First-principles data

Within r2SCANh, double perovskite TaScCa2O6 is found to have a calculated minimum direct band gap of 5.24 eV, a calculated SOC-corrected band gap of 5.17 eV, a density of 5.51 g/cc and an energy above the lowest-energy combination of other phases of -32 meV/atom.

Within HSE06, the copper chloride CuCl2 in No. 2 is found to have a calculated minimum direct band gap of 2.48 eV.

MnSnF6 in R-3 was studied in HSE06, where its calculated minimum direct band gap equals 3.97 eV and its calculated SOC-corrected band gap equals 3.97 eV.

the strontium gallium oxide Sr3Ga4O9 in No. 35 was studied in r2SCAN0, where its calculated minimum direct band gap equals 5.39 eV, its density equals 4.97 g/cc and its energy above the lowest-energy combination of other phases equals 9 meV/atom.